Simulation summary

ZrHfSe3Te (space group Pm), neutral Te vacancy (next to 2 Hf and 1 Zr), 24-atom cell, chemical potentials of the pure elements; SCAN+rVV10 (remark: doubtful: it includes the strain energy of another functional's geometry); defect formation energy 2.93 eV
wurtzite-derived TiZnN2, (010) slab, 16.2 Å thick; PBEsol; E_vac − E_CBM 2.67 eV
Sn2PtLa (space group P21/m), Al on the Sn site (site 1 of 3), substitution level 1/16; r²SCAN; electronic DOS in a window of about ±0.4 eV centered on the Fermi energy 0.361 states/eV per atom
MnFe6PtNi8 (space group I4mm); PBEsol; heat of formation -0.05 eV/atom
SrMg6La5 (space group Immm); HSE06; theoretical E_gap 0.00 eV
CuYbSb2 (space group P4/nmm), (101) slab, 11.7 Å thick; r2SCAN+D4 (remark: doubtful: it includes the strain energy of another functional's geometry); surface energy σ 0.97 J m⁻²
τ-AlMn, Pd on the Al site, substitution level 1/16; r2SCAN+rVV10; ΔE_sub 0.00 eV
LaSrSi4 (space group I-4m2), (100) slab, 8.7 Å thick; HISS+SOC; theoretical E_gap 0.00 eV
Mo (space group Im-3m); r²SCAN; electronic DOS in a window of about ±0.4 eV centered on the Fermi energy 0.635 states/eV per atom
GeO2 (space group Pna21), (010) slab, 7.2 Å thick; r2SCAN+rVV10; surface energy σ 1.72 J m⁻²
ZnLa2O2 (space group I4/mmm); r2SCAN+D3(BJ)-ATM; electronic DOS in a window of about ±0.4 eV centered on the Fermi energy 0.499 states/eV per atom
GaFe7N2 (space group Fm-3m), neutral Fe vacancy (12-fold site), simulation box of 40 atoms; r²SCAN; electronic DOS in a window of about ±0.4 eV centered on the Fermi energy 0.671 states/eV per atom; spin polarization ratio near the Fermi energy -66.06 %; maximum local spin moment 3.131 Bohr magnetons
Sn3Al2Zn3N8 (space group Pm), neutral interstitial Zn, simulation box of 32 atoms; mBEEF; electronic DOS in a window of about ±0.4 eV centered on the Fermi energy 0.042 states/eV per atom
Cr2WV (space group P4/mmm), Mo on the W site, substitution level 1/8; r2SCAN+SOC; ΔE_sub 0.05 eV
Sc4Ge2O (space group I4/mmm), Sb on the Ge site, substitution level 1/10; PBEsol; ΔE_sub -0.14 eV
Pd7La (space group Fm-3m), Ce on the La site, substitution level 1/4; PET-OMat-S (machine-learned potential); ΔE_sub -0.62 eV
RuScSr2O6 (space group R-3), neutral interstitial O, simulation box of 30 atoms; mTASK (remark: not the ground state); total magnetic moment per cell 9 Bohr magnetons; maximum local spin moment 2.164 Bohr magnetons
Zr3S5Te, P on the S site (site 1 of 2) in a sheet, substitution level 1/20; PBEsol (remark: doubtful); work function φ 6.01 eV
Co6Hf3B3SiGe2 (space group Fmm2); r²SCAN; atomic volume 11.8 Å³ per atom
TaSi2 (space group P3112), Bi substituting for Si, 1 in 18; LDA; electronic DOS in a window of about ±0.4 eV centered on the Fermi energy 0.311 states/eV per atom
Mo3ReS4Se4 (space group Pmm2), neutral H interstitial, 24-atom cell; rVV10; electronic DOS in a window of about ±0.4 eV centered on the Fermi energy 0.455 states/eV per atom
Ni2TiSi6 (space group P-3m1), (10-10) slab, 9.6 Å thick; HSEsol; theoretical E_gap 0.00 eV
GaPt3Sr4 (space group Pmm2), neutral Ga on the Pt site (next to 2 Ga), simulation box of 32 atoms; r²SCAN; electronic DOS in a window of about ±0.4 eV centered on the Fermi energy 0.418 states/eV per atom
ScInAlN3 (space group P2/m), neutral In vacancy (site 2 of 2), 48-atom cell, from the pure elements; r2SCAN+D3(BJ); defect formation energy 5.05 eV